Simulation summary

4H-SiC (P6_3mc), complex formed by vanadium incorporated on the silicon sublattice and a carbon self-interstitial, 4H polytype, charge +1, spin 1, on the quasi-cubic site of Si, about C3v symmetry, nucleus: Si with 4 C at 1.85 to 1.90 Å, 3.21 Å from the atom with the most spin, mean of 6 alike
functional: PBEsol on HSE06 geometries
remark: the ground state is unsure; the isotropic part lacks core polarization
isotropic ²⁹Si hyperfine coupling a: -7.18 MHz
axial ²⁹Si hyperfine coupling b (A∥ = a + 2b): -0.41 MHz

c-Si, complex formed by indium at a substitutional site and sulfur at a substitutional site, charge 0, spin 1/2, about C3v symmetry, nucleus: Si with 4 Si at 2.35 to 2.37 Å, 3.76 Å from the atom with the most spin, mean of 6 alike
functional: DD-PBE0 on HSE06 geometries
remark: probably depends on the cell's size; the isotropic part lacks core polarization
isotropic ²⁹Si hyperfine coupling a: -17.8 MHz
axial ²⁹Si hyperfine coupling b (A∥ = a + 2b): -0.91 MHz

Si2N2O (Cmc21), vanadium (V, which isn't a vacancy) on Si's site, charge -1, spin 1, about C1 symmetry, nucleus: Si with 1 O at 1.63 Å and 3 N at 1.67 to 1.74 Å, 3.02 Å from the atom with the most spin
functional: DD-PBE0 on HSE06 geometries
remark: the isotropic part lacks core polarization
isotropic ²⁹Si hyperfine coupling a: -10.9 MHz
axial ²⁹Si hyperfine coupling b (A∥ = a + 2b): -0.92 MHz

β-Si3N4, niobium incorporated on the silicon sublattice, charge -1, spin 1, about Cs symmetry, nucleus: Si with 4 N at 1.67 to 1.76 Å, 3.02 Å from the atom with the most spin, mean of 2 alike
functional: PBEsol on HSE06 geometries
remark: the isotropic part lacks core polarization
isotropic ²⁹Si hyperfine coupling a: -13.4 MHz
axial ²⁹Si hyperfine coupling b (A∥ = a + 2b): 0.64 MHz

zinc-blende SiGe (F-43m), Ni on Si's site, an ordered alloy, charge -2, spin 1, about C3v symmetry, nucleus: Si with 4 Ge at 2.37 to 2.41 Å, 3.84 Å from the atom with the most spin, mean of 3 alike
functional: r2SCAN on HSE06 geometries
remark: the isotropic part lacks core polarization
isotropic ²⁹Si hyperfine coupling a: -10.9 MHz
axial ²⁹Si hyperfine coupling b (A∥ = a + 2b): -1.43 MHz

zinc-blende GaAs, complex formed by silicon incorporated on the arsenic sublattice and an arsenic vacancy, charge +1, spin 1/2, about Cs symmetry, nucleus: Si with 4 Ga at 2.35 to 2.42 Å, part of the defect, 6.15 Å from the atom with the most spin
functional: r2SCAN on HSE06 geometries
remark: this charge is never the stable one; the isotropic part lacks core polarization
isotropic ²⁹Si hyperfine coupling a: 1.03 MHz
axial ²⁹Si hyperfine coupling b (A∥ = a + 2b): -0.26 MHz

α-quartz SiO2, complex formed by aluminum incorporated on the silicon sublattice and interstitial potassium, charge +1, spin 1/2, about C1 symmetry, nucleus: Si with 4 O at 1.59 to 1.67 Å, 1.67 Å from the atom with the most spin
functional: HSE06
remark: HSE06, which gave the structure, may spread the hole too far; the isotropic part lacks core polarization
isotropic ²⁹Si hyperfine coupling a: 21.3 MHz
axial ²⁹Si hyperfine coupling b (A∥ = a + 2b): -0.82 MHz

corundum (Al2O3), complex formed by carbon incorporated on the oxygen sublattice and silicon incorporated on the aluminum sublattice, charge +1, spin 1, about C1 symmetry, nucleus: Si with 5 O at 1.78 to 1.92 Å and 1 C at 1.83 Å, part of the defect, 1.83 Å from the atom with the most spin
functional: HSE06
remark: the isotropic part lacks core polarization
isotropic ²⁹Si hyperfine coupling a: 35.3 MHz
axial ²⁹Si hyperfine coupling b (A∥ = a + 2b): -0.61 MHz

tetragonal HfSiO4 (I4_1/amd), complex formed by fluorine incorporated on the oxygen sublattice and titanium incorporated on the hafnium sublattice, charge 0, spin 1/2, about Cs symmetry, nucleus: Si with 4 O at 1.62 to 1.63 Å, 3.45 Å from the atom with the most spin
functional: r2SCAN on HSE06 geometries
remark: the isotropic part lacks core polarization
isotropic ²⁹Si hyperfine coupling a: -6.97 MHz
axial ²⁹Si hyperfine coupling b (A∥ = a + 2b): -0.70 MHz

monoclinic HfO2, complex formed by silicon incorporated on the hafnium sublattice and titanium incorporated on the hafnium sublattice, charge -1, spin 1/2, about C1 symmetry, nucleus: Si with 4 O at 1.65 to 1.73 Å and 1 Ti at 2.83 Å, part of the defect, 2.83 Å from the atom with the most spin
functional: PBEsol on HSE06 geometries
remark: the isotropic part lacks core polarization
isotropic ²⁹Si hyperfine coupling a: -16.5 MHz
axial ²⁹Si hyperfine coupling b (A∥ = a + 2b): -0.48 MHz